Computed values

According to r2SCAN, SrTiN2 (P4/nmm) has a mean atomic volume of 14 Å³/atom.